Simulation summary

* Au<sub>12</sub>BiIn<sub>3</sub> (space group Amm2, #38), point defect V<sub>Au</sub><sup>0</sup> (site 4 of 7), 32-site supercell, all Δμ = 0 relative to the elemental phases: PET-OMat-S (machine-learned potential) formation energy E<sub>f</sub> 0.20 eV
* AgS<sub>4</sub>Sc<sub>5</sub>Se<sub>4</sub> (space group Imm2, #44): SCAN0 (remark: doubtful: it includes the strain energy of another functional's geometry) excess enthalpy over a mechanical mixture of F-43m Sc<sub>5</sub>AgS<sub>8</sub> and F-43m Sc<sub>5</sub>AgSe<sub>8</sub> 4.974 meV atom⁻¹
* Sc1 Te1 (space group P6_3/mmc, #194), substitutional Na impurity at the Sc site, 1 in 16: r2SCAN+rVV10 N(E) within ~0.4 eV of E<sub>F</sub> 0.587 states/eV per atom
* CdZn2S3 (space group Cc), (010) surface, 5.9 Å film: HSE06 ionization potential (IP) 6.46 eV
* Au<sub>3</sub>Sn<sub>2</sub>Sr (space group C2/m, #12): LDA N(E) within ~0.4 eV of E<sub>F</sub> 0.321 states/eV per atom
* berndtite (S<sub>2</sub>Sn) (space group P-3m1, #164), 2D sheet, 2-layer-thick film: PBEsol+D3 electron affinity (EA) 5.23 eV; vs observed: S2Sn (P-3m1): electron affinity 4.2 eV
* FePtSb<sub>2</sub>Ti<sub>2</sub> (space group I-42d, #122), (110) slab, 8.5 Å thick: HISS theoretical E<sub>g</sub>^dir 0.939 eV
* YPt2Ga, (10-10) film, about 11 Å thick (on the ordered crystal's own axes), with Pd for the outermost Pt: PBEsol average distance from each atom to its closest neighbor 2.638 Å, thickness d from the bottommost to the topmost atom 9.761 Å, nearest-neighbour distance from a substitution site to the rest of the slab 2.532 Å
* As<sub>2</sub>HfNi<sub>7</sub> (space group I4/mmm, #139), (100) slab, 3.7 Å thick: r2SCAN+SOC theoretical VBM–CBM gap 0.00 eV
* CoCu<sub>2</sub>Ni<sub>3</sub> (space group P4mm, #99), (110) slab, 5.2 Å thick: LDA largest single-site spin moment (m<sub>max</sub>) 1.879 μB
* Al<sub>3</sub>GaPSb<sub>3</sub> (space group Amm2, #38), point defect Se<sub>P</sub>, x_Se = 25%: HSE06 theoretical widest gap in the density of states around E<sub>F</sub> 0.613 eV, theoretical E<sub>LUMO</sub> − E<sub>HOMO</sub> 0.000 eV
* AlB<sub>2</sub>GaN<sub>4</sub> (space group P3m1, #156): LDA theoretical widest gap in the density of states around E<sub>F</sub> 3.149 eV, theoretical E<sub>LUMO</sub> − E<sub>HOMO</sub> 3.149 eV
* Cu2ZnSnS3Se (space group P1), As substituting for S (site 2 of 3), 1 in 12: PBEsol substitution energy E<sub>sub</sub> 1.36 eV
* CoHf<sub>6</sub>Pd<sub>2</sub> (space group Amm2, #38): r2SCAN volume 19.1 Å^3/atom
* La<sub>6</sub>RhZn<sub>2</sub> (space group P-62m, #189), point defect Rh<sub>i</sub><sup>0</sup>, 27-site supercell, all Δμ = 0 relative to the elemental phases: HSE06 (remark: doubtful: it includes the strain energy of another functional's geometry) formation energy E<sub>f</sub> -1.53 eV
* Ba<sub>2</sub>InPd<sub>4</sub>Sn<sub>3</sub> (space group P-4m2, #115), point defect In<sub>Pd</sub><sup>0</sup> (site 3 of 3), 30-site supercell, all Δμ = 0 relative to the elemental phases: r2SCAN formation energy E<sub>f</sub> 0.61 eV
* AgCuTeO (space group P4/nmm), (100) surface, 5.6 Å film: PBEsol+DMFT theoretical VBM–CBM gap 0.00 eV
* BiLa<sub>2</sub>Te (space group R-3m, #166), (11-20) slab, 6.9 Å thick: r2SCAN+D4 vacuum work function 3.10 eV
* Co<sub>5</sub>Ni<sub>2</sub>Ru<sub>3</sub> (space group Amm2, #38): mTASK magnetization M 1.38 μB/atom
* FeNi<sub>3</sub>Pt (space group Cm, #8): r2SCAN theoretical VBM–CBM gap 0.00 eV
* GeO<sub>6</sub>Ta<sub>2</sub> (space group Cc, #9), point defect Se<sub>O</sub> (site 4 of 6), 1-in-24 replacement: r2SCAN theoretical widest gap in the density of states around E<sub>F</sub> 2.258 eV, theoretical E<sub>LUMO</sub> − E<sub>HOMO</sub> 2.258 eV
* LiNbO3-type GeO<sub>3</sub>Zn, point defect B<sub>Ge</sub>, 1-in-8 replacement: LDA theoretical widest gap in the density of states around E<sub>F</sub> 1.796 eV, theoretical E<sub>LUMO</sub> − E<sub>HOMO</sub> 0.000 eV
* YTi2Fe9 (space group R-3m), neutral Fe vacancy (6-fold site), 36-atom cell, from the pure elements: PBEsol (remark: doubtful: it relaxed to a cell whose proportions differ from the given one's by over 8%) formation energy E<sub>f</sub> 2.40 eV
* Ga2STe2 (space group Imm2), (100) surface, 6.2 Å film: r2SCAN electron affinity (EA) 4.03 eV